Relaxed structures from a DFT study of interstitial He at the Lomer edge dislocation in Si (Fd-3m)

They can include metastable forms and reference structures, such as a clean host or a free molecule. Learned potentials proposed many of the starting structures, and made any amorphous part.

The defect in the dipole's cell (HeSi560), relaxed in r2SCAN:
561
Lattice="19.118 -19.3038 -1.9265 19.1181 19.3038 1.9234 0 0 15.3992" pbc="T T T"
Si 19.198 -17.249 -0.001
Si 21.215 -15.867 -0.002
Si 17.389 -15.841 -0.002
Si 15.894 -11.677 0
Si 19.627 -11.739 -0.002
Si 23.468 -11.734 -0.002
Si 12.127 -11.552 -0.001
Si 25.448 -10.371 -0.002
Si 10.194 -10.289 -0.001
Si 14.05 -10.29 -0.001
Si 17.783 -10.317 -0.001
Si 21.551 -10.346 -0.002
Si 8.273 -6.471 -0.001
Si 12.115 -6.47 -0.001
Si 15.826 -6.308 -0.001
Si 19.53 -6.194 -0.002
Si 23.396 -6.167 -0.002
Si 27.346 -6.042 0.001
Si 31.279 -6.043 0.001
Si 10.193 -5.237 -0.001
Si 6.49 -5.022 -0.001
Si 13.898 -5.022 -0.001
Si 17.578 -4.815 -0.002
Si 21.394 -4.806 -0.002
Si 25.287 -4.739 -0.003
Si 33.337 -4.741 -0.002
Si 29.312 -4.591 0.013
Si 9.002 -1.244 -0.001
Si 11.384 -1.245 -0.001
Si 5.41 -0.765 0
Si 14.976 -0.765 -0.002
Si 1.539 -0.709 0
Si 18.848 -0.709 -0.002
Si 22.721 -0.666 -0.002
Si 35.903 -0.665 -0.003
Si 26.662 -0.542 0
Si 31.963 -0.542 -0.001
Si 18.848 -18.592 1.923
Si 17.579 -14.485 1.923
Si 21.394 -14.496 1.923
Si 19.531 -13.107 1.923
Si 23.395 -13.137 1.922
Si 15.826 -12.991 1.924
Si 10.194 -9.009 1.924
Si 14.05 -9.006 1.924
Si 17.783 -8.982 1.923
Si 21.55 -8.955 1.922
Si 25.447 -8.937 1.923
Si 29.312 -8.93 1.923
Si 8.261 -7.745 1.924
Si 12.125 -7.744 1.924
Si 15.894 -7.62 1.923
Si 19.627 -7.561 1.923
Si 23.469 -7.569 1.922
Si 27.373 -7.488 1.925
Si 10.193 -3.991 1.924
Si 6.582 -3.721 1.924
Si 13.805 -3.721 1.924
Si 17.388 -3.459 1.923
Si 21.215 -3.436 1.923
Si 25.163 -3.341 1.922
Si 33.463 -3.342 1.923
Si 29.313 -3.113 1.924
Si 8.505 -2.477 1.924
Si 11.882 -2.478 1.924
Si 4.985 -2.098 1.925
Si 15.401 -2.097 1.923
Si 19.197 -2.053 1.923
Si 23.055 -2.02 1.923
Si 35.568 -2.02 1.922
Si 27.057 -1.893 1.923
Si 31.568 -1.894 1.922
Si 7.938 1.895 1.924
Si 12.448 1.894 1.924
Si 3.937 2.021 1.925
Si 16.451 2.021 1.923
Si 20.308 2.055 1.923
Si 24.104 2.101 1.924
Si 34.521 2.102 1.922
Si 27.624 2.481 1.921
Si 31.001 2.48 1.922
Si 10.193 3.109 1.924
Si 6.043 3.342 1.924
Si 14.343 3.341 1.924
Si 18.291 3.437 1.924
Si 22.117 3.462 1.924
Si 25.701 3.724 1.923
Si 32.923 3.725 1.922
Si 29.313 3.995 1.923
Si 8.257 7.482 1.924
Si 12.131 7.482 1.924
Si 16.037 7.569 1.924
Si 19.879 7.563 1.924
Si 23.612 7.626 1.924
Si 27.38 7.75 1.924
Si 10.194 8.925 1.924
Si 14.057 8.933 1.924
Si 17.955 8.956 1.924
Si 21.722 8.986 1.923
Si 25.455 9.012 1.923
Si 23.68 12.995 1.923
Si 16.111 13.136 1.924
Si 19.975 13.109 1.924
Si 18.112 14.498 1.924
Si 21.927 14.488 1.923
Si 19.198 -17.249 3.848
Si 21.215 -15.867 3.848
Si 17.389 -15.841 3.847
Si 15.894 -11.677 3.848
Si 19.628 -11.739 3.848
Si 23.467 -11.735 3.847
Si 12.126 -11.553 3.848
Si 25.447 -10.373 3.847
Si 10.194 -10.289 3.848
Si 14.05 -10.29 3.848
Si 17.783 -10.317 3.848
Si 21.551 -10.346 3.847
Si 8.273 -6.471 3.849
Si 12.114 -6.47 3.849
Si 15.826 -6.308 3.848
Si 19.53 -6.194 3.848
Si 23.396 -6.167 3.847
Si 27.349 -6.037 3.847
Si 31.275 -6.037 3.847
Si 10.193 -5.237 3.849
Si 6.489 -5.022 3.849
Si 13.898 -5.022 3.849
Si 17.578 -4.814 3.848
Si 21.394 -4.806 3.848
Si 25.288 -4.74 3.847
Si 33.337 -4.741 3.848
Si 29.312 -4.574 3.847
Si 9.002 -1.244 3.849
Si 11.384 -1.245 3.849
Si 5.41 -0.765 3.849
Si 14.976 -0.765 3.848
Si 1.539 -0.709 3.85
Si 18.849 -0.709 3.848
Si 22.722 -0.667 3.848
Si 35.902 -0.666 3.847
Si 26.666 -0.543 3.848
Si 31.96 -0.543 3.847
Si 7.544 0.544 3.849
Si 12.841 0.545 3.849
Si 3.603 0.668 3.849
Si 16.784 0.668 3.848
Si 20.657 0.711 3.848
Si 24.53 0.767 3.848
Si 34.095 0.768 3.847
Si 28.121 1.248 3.847
Si 30.504 1.247 3.848
Si 10.193 4.571 3.849
Si 6.169 4.74 3.849
Si 14.218 4.739 3.849
Si 18.112 4.807 3.848
Si 21.928 4.818 3.848
Si 25.608 5.025 3.848
Si 33.016 5.026 3.847
Si 29.313 5.241 3.848
Si 8.231 6.034 3.849
Si 12.156 6.033 3.849
Si 16.11 6.166 3.849
Si 19.976 6.196 3.848
Si 23.68 6.312 3.848
Si 27.391 6.475 3.848
Si 31.233 6.475 3.847
Si 17.956 10.347 3.849
Si 21.723 10.322 3.848
Si 25.456 10.296 3.848
Si 16.038 11.733 3.849
Si 19.878 11.742 3.848
Si 23.612 11.683 3.848
Si 22.117 15.844 3.848
Si 18.291 15.868 3.849
Si 20.308 17.251 3.848
Si 14.059 10.366 3.85
Si 12.133 11.815 3.851
Si 18.849 -18.592 5.773
Si 17.579 -14.484 5.772
Si 21.394 -14.496 5.773
Si 19.531 -13.106 5.772
Si 23.395 -13.137 5.772
Si 15.827 -12.989 5.772
Si 10.194 -9.009 5.774
Si 14.05 -9.007 5.773
Si 17.783 -8.982 5.773
Si 21.551 -8.955 5.772
Si 25.447 -8.937 5.771
Si 29.312 -8.93 5.772
Si 8.261 -7.746 5.774
Si 12.125 -7.745 5.774
Si 15.894 -7.621 5.773
Si 19.627 -7.561 5.773
Si 23.469 -7.569 5.772
Si 27.373 -7.488 5.77
Si 10.193 -3.991 5.774
Si 6.582 -3.721 5.774
Si 13.805 -3.721 5.773
Si 17.388 -3.459 5.773
Si 21.215 -3.435 5.772
Si 25.162 -3.341 5.771
Si 33.463 -3.342 5.772
Si 29.313 -3.112 5.77
Si 8.504 -2.477 5.774
Si 11.882 -2.478 5.774
Si 4.985 -2.098 5.774
Si 15.401 -2.097 5.773
Si 19.197 -2.053 5.773
Si 23.055 -2.02 5.772
Si 35.568 -2.019 5.772
Si 27.057 -1.894 5.772
Si 31.568 -1.894 5.772
Si 7.938 1.895 5.774
Si 12.448 1.894 5.774
Si 3.937 2.021 5.774
Si 16.45 2.021 5.773
Si 20.308 2.055 5.773
Si 24.104 2.101 5.773
Si 34.521 2.102 5.771
Si 27.624 2.481 5.772
Si 31.001 2.48 5.774
Si 10.193 3.109 5.774
Si 6.043 3.342 5.774
Si 14.343 3.341 5.774
Si 18.291 3.437 5.773
Si 22.117 3.462 5.773
Si 25.701 3.724 5.772
Si 32.923 3.725 5.772
Si 29.313 3.995 5.772
Si 8.257 7.481 5.774
Si 12.131 7.481 5.774
Si 16.038 7.568 5.774
Si 19.879 7.563 5.773
Si 23.612 7.626 5.772
Si 27.38 7.751 5.771
Si 10.194 8.924 5.774
Si 14.058 8.931 5.774
Si 17.955 8.956 5.774
Si 21.722 8.986 5.772
Si 25.455 9.012 5.772
Si 23.68 12.995 5.773
Si 16.111 13.136 5.774
Si 19.975 13.109 5.773
Si 18.111 14.498 5.774
Si 21.927 14.488 5.773
Si 19.198 -17.249 7.698
Si 21.215 -15.867 7.697
Si 17.39 -15.84 7.697
Si 15.894 -11.678 7.698
Si 19.628 -11.739 7.697
Si 23.468 -11.734 7.697
Si 12.126 -11.553 7.698
Si 25.448 -10.371 7.697
Si 10.194 -10.289 7.698
Si 14.05 -10.291 7.698
Si 17.783 -10.318 7.698
Si 21.551 -10.346 7.697
Si 8.273 -6.471 7.699
Si 12.114 -6.47 7.698
Si 15.826 -6.309 7.698
Si 19.53 -6.194 7.697
Si 23.396 -6.167 7.697
Si 27.346 -6.042 7.693
Si 31.279 -6.042 7.694
Si 10.193 -5.237 7.699
Si 6.49 -5.022 7.699
Si 13.898 -5.022 7.698
Si 17.577 -4.815 7.698
Si 21.394 -4.806 7.697
Si 25.287 -4.739 7.696
Si 33.337 -4.74 7.697
Si 29.312 -4.591 7.682
Si 9.002 -1.244 7.698
Si 11.384 -1.244 7.699
Si 5.41 -0.765 7.699
Si 14.976 -0.765 7.698
Si 1.539 -0.709 7.699
Si 18.848 -0.709 7.698
Si 22.721 -0.666 7.697
Si 35.903 -0.665 7.696
Si 26.662 -0.542 7.696
Si 31.963 -0.542 7.696
Si 7.545 0.545 7.699
Si 12.841 0.545 7.698
Si 3.603 0.668 7.699
Si 16.784 0.668 7.698
Si 20.657 0.711 7.697
Si 24.528 0.768 7.697
Si 34.097 0.769 7.695
Si 28.121 1.247 7.697
Si 30.504 1.247 7.699
Si 10.193 4.571 7.699
Si 6.169 4.74 7.699
Si 14.218 4.739 7.699
Si 18.112 4.807 7.698
Si 21.928 4.818 7.698
Si 25.606 5.028 7.695
Si 33.018 5.029 7.694
Si 29.312 5.245 7.695
Si 8.231 6.034 7.699
Si 12.156 6.033 7.699
Si 16.11 6.166 7.699
Si 19.975 6.196 7.698
Si 23.678 6.314 7.696
Si 27.39 6.476 7.696
Si 31.234 6.477 7.696
Si 17.956 10.347 7.699
Si 21.723 10.321 7.698
Si 25.456 10.296 7.697
Si 14.059 10.366 7.698
Si 16.038 11.733 7.699
Si 19.878 11.742 7.698
Si 23.612 11.682 7.697
Si 12.133 11.815 7.697
Si 22.117 15.844 7.698
Si 18.291 15.868 7.698
Si 20.308 17.251 7.698
Si 18.849 -18.592 9.623
Si 17.579 -14.484 9.623
Si 21.394 -14.496 9.622
Si 19.531 -13.106 9.622
Si 23.395 -13.136 9.622
Si 15.827 -12.989 9.623
Si 10.194 -9.01 9.623
Si 14.05 -9.007 9.623
Si 17.783 -8.982 9.623
Si 21.551 -8.955 9.622
Si 25.448 -8.935 9.622
Si 29.312 -8.928 9.622
Si 8.261 -7.746 9.624
Si 12.125 -7.745 9.623
Si 15.893 -7.621 9.623
Si 19.627 -7.561 9.622
Si 23.469 -7.569 9.622
Si 27.375 -7.485 9.622
Si 10.193 -3.992 9.624
Si 6.583 -3.721 9.624
Si 13.804 -3.721 9.623
Si 17.387 -3.459 9.622
Si 21.213 -3.436 9.622
Si 25.158 -3.341 9.621
Si 33.467 -3.341 9.622
Si 29.313 -3.137 9.594
Si 8.505 -2.477 9.623
Si 11.882 -2.478 9.624
Si 4.986 -2.098 9.624
Si 15.4 -2.097 9.623
Si 19.196 -2.052 9.623
Si 23.053 -2.019 9.622
Si 35.571 -2.019 9.621
Si 27.052 -1.895 9.617
Si 31.573 -1.896 9.616
Si 7.938 1.895 9.624
Si 12.448 1.894 9.623
Si 3.937 2.021 9.624
Si 16.45 2.021 9.623
Si 20.308 2.055 9.622
Si 24.104 2.102 9.621
Si 34.521 2.103 9.62
Si 27.621 2.49 9.616
Si 31.005 2.49 9.618
Si 10.193 3.109 9.624
Si 6.043 3.342 9.624
Si 14.343 3.341 9.624
Si 18.29 3.437 9.623
Si 22.116 3.462 9.623
Si 25.697 3.729 9.62
Si 32.928 3.73 9.62
Si 29.313 4.001 9.619
Si 8.257 7.482 9.623
Si 12.131 7.482 9.624
Si 16.037 7.569 9.624
Si 19.879 7.563 9.623
Si 23.612 7.625 9.622
Si 27.38 7.75 9.622
Si 10.194 8.925 9.624
Si 14.057 8.933 9.624
Si 17.955 8.956 9.624
Si 21.723 8.986 9.623
Si 25.456 9.012 9.622
Si 23.68 12.995 9.622
Si 16.111 13.136 9.624
Si 19.975 13.109 9.623
Si 18.112 14.498 9.623
Si 21.927 14.488 9.623
Si 19.198 -17.249 11.548
Si 21.215 -15.867 11.547
Si 17.39 -15.84 11.548
Si 15.894 -11.678 11.549
Si 19.628 -11.739 11.547
Si 23.468 -11.734 11.547
Si 12.126 -11.553 11.548
Si 25.448 -10.37 11.547
Si 10.194 -10.289 11.549
Si 14.05 -10.291 11.548
Si 17.783 -10.318 11.548
Si 21.551 -10.346 11.547
Si 8.273 -6.471 11.549
Si 12.114 -6.471 11.548
Si 15.826 -6.309 11.548
Si 19.53 -6.194 11.547
Si 23.396 -6.166 11.547
Si 27.35 -6.036 11.547
Si 31.275 -6.036 11.547
Si 10.193 -5.237 11.549
Si 6.49 -5.022 11.549
Si 13.897 -5.022 11.548
Si 17.577 -4.815 11.547
Si 21.394 -4.806 11.547
Si 25.287 -4.739 11.547
Si 33.337 -4.739 11.547
Si 29.312 -4.575 11.547
Si 9.002 -1.244 11.548
Si 11.384 -1.245 11.549
Si 5.41 -0.765 11.549
Si 14.976 -0.765 11.548
Si 1.54 -0.709 11.549
Si 18.847 -0.709 11.548
Si 22.719 -0.667 11.547
Si 35.904 -0.666 11.547
Si 26.656 -0.531 11.548
Si 31.968 -0.531 11.547
Si 7.545 0.545 11.549
Si 12.841 0.545 11.548
Si 3.603 0.668 11.549
Si 16.783 0.668 11.548
Si 20.656 0.712 11.547
Si 24.523 0.771 11.548
Si 34.1 0.772 11.546
Si 28.113 1.271 11.546
Si 30.511 1.271 11.547
Si 10.193 4.571 11.549
Si 6.169 4.74 11.549
Si 14.218 4.739 11.549
Si 18.112 4.807 11.548
Si 21.928 4.818 11.548
Si 25.607 5.027 11.547
Si 33.017 5.028 11.547
Si 29.313 5.243 11.547
Si 8.231 6.034 11.549
Si 12.156 6.034 11.549
Si 16.11 6.167 11.549
Si 19.975 6.196 11.548
Si 23.679 6.313 11.547
Si 27.391 6.476 11.547
Si 31.234 6.477 11.546
Si 17.955 10.347 11.549
Si 21.723 10.321 11.548
Si 25.456 10.295 11.547
Si 14.058 10.368 11.549
Si 16.037 11.734 11.549
Si 19.878 11.742 11.548
Si 23.612 11.682 11.547
Si 12.131 11.818 11.549
Si 22.117 15.844 11.548
Si 18.292 15.868 11.548
Si 20.309 17.251 11.548
He 29.313 -1.332 11.552
Si 18.849 -18.592 13.473
Si 17.579 -14.484 13.473
Si 21.394 -14.496 13.472
Si 19.531 -13.107 13.472
Si 23.395 -13.136 13.472
Si 15.827 -12.989 13.474
Si 10.194 -9.009 13.474
Si 14.05 -9.007 13.473
Si 17.783 -8.982 13.473
Si 21.551 -8.955 13.472
Si 25.448 -8.935 13.472
Si 29.312 -8.928 13.472
Si 8.261 -7.746 13.474
Si 12.126 -7.745 13.473
Si 15.893 -7.621 13.473
Si 19.627 -7.561 13.472
Si 23.469 -7.569 13.472
Si 27.374 -7.485 13.472
Si 10.193 -3.992 13.473
Si 6.583 -3.721 13.474
Si 13.805 -3.721 13.473
Si 17.388 -3.459 13.472
Si 21.213 -3.436 13.472
Si 25.158 -3.34 13.472
Si 33.466 -3.341 13.473
Si 29.313 -3.138 13.501
Si 8.505 -2.477 13.473
Si 11.882 -2.478 13.473
Si 4.986 -2.098 13.474
Si 15.401 -2.097 13.473
Si 19.196 -2.053 13.472
Si 23.053 -2.019 13.472
Si 35.571 -2.019 13.472
Si 27.052 -1.896 13.478
Si 31.573 -1.896 13.478
Si 7.938 1.895 13.473
Si 12.448 1.895 13.473
Si 3.937 2.021 13.474
Si 16.45 2.021 13.473
Si 20.308 2.055 13.473
Si 24.103 2.102 13.474
Si 34.521 2.103 13.473
Si 27.621 2.491 13.477
Si 31.005 2.49 13.477
Si 10.193 3.11 13.473
Si 6.043 3.342 13.473
Si 14.343 3.342 13.473
Si 18.29 3.437 13.473
Si 22.116 3.462 13.473
Si 25.697 3.729 13.475
Si 32.928 3.73 13.474
Si 29.313 4.001 13.475
Si 8.257 7.482 13.473
Si 12.131 7.482 13.473
Si 16.037 7.569 13.474
Si 19.879 7.563 13.473
Si 23.612 7.625 13.473
Si 27.38 7.75 13.473
Si 10.194 8.925 13.473
Si 14.057 8.933 13.473
Si 17.955 8.956 13.473
Si 21.723 8.986 13.473
Si 25.456 9.012 13.473
Si 23.68 12.995 13.472
Si 16.11 13.136 13.474
Si 19.975 13.109 13.473
Si 18.112 14.498 13.473
Si 21.927 14.488 13.473
Si 7.545 0.545 15.398
Si 12.841 0.545 15.398
Si 3.603 0.668 15.399
Si 16.784 0.668 15.398
Si 20.656 0.711 15.397
Si 24.528 0.768 15.398
Si 34.097 0.769 15.397
Si 28.121 1.247 15.395
Si 30.504 1.247 15.396
Si 10.193 4.571 15.398
Si 6.169 4.74 15.398
Si 14.218 4.739 15.398
Si 18.112 4.807 15.398
Si 21.928 4.818 15.398
Si 25.606 5.028 15.399
Si 33.018 5.029 15.399
Si 29.313 5.245 15.4
Si 8.231 6.034 15.398
Si 12.156 6.034 15.398
Si 16.11 6.167 15.398
Si 19.975 6.196 15.398
Si 23.678 6.314 15.398
Si 27.39 6.476 15.398
Si 31.234 6.477 15.397
Si 17.955 10.347 15.398
Si 21.723 10.321 15.398
Si 25.456 10.296 15.398
Si 14.058 10.368 15.398
Si 16.037 11.733 15.398
Si 19.878 11.742 15.398
Si 23.612 11.682 15.397
Si 12.132 11.818 15.398
Si 22.117 15.844 15.398
Si 18.292 15.868 15.398
Si 20.309 17.251 15.398
